{"compound": "In4Ga2As3Sb3", "space_group": "C2", "system": "+2.4% uniaxial strain along [001], other dimensions held", "method": "PBEsol", "total energy per atom referenced to zero strain [meV per atom]": 3.744, "uniaxial tensile stress (negative in compression) [GPa]": 1.745}
{"compound": "orthorhombic Cu3NbS2Te2", "space_group": "Cmm2", "method": "r2SCAN+rVV10", "remark": "doubtful", "density of states within about 0.2 eV of the Fermi energy [states/eV per atom]": 0.065}